DFT results

| Compound | Symmetry | Case | Method | Remark | Direct nonradiative multiphonon electron capture cross section at T = 300 K, initial charge state +1 [cm²] | Direct nonradiative multiphonon electron capture cross section at T = 150 K, initial charge state +1 [cm²] | Direct nonradiative multiphonon electron capture cross section at T = 450 K, initial charge state +1 [cm²] | Electron capture coefficient Cn at 300 K by direct multiphonon capture, initial charge state +1 [cm³/s] | Local Arrhenius activation energy of the electron-capture cross-section σn at about 300 K, trap charge +1 before capture [eV] |
|---|---|---|---|---|---|---|---|---|---|
| monoclinic hafnium oxide | P2_1/c | Nb incorporated on the Hf sublattice, net spin moment: 0 μB for charge +1, 1 μB for charge 0 | HSE06 + one-dimensional multiphonon theory | from an extrapolated curve; other routes probably dominate; such values missed their lab check badly, and real capture can be far faster | 6.7e-16 | 6.9e-16 | 1e-15 | 6.2e-09 | 0.02 |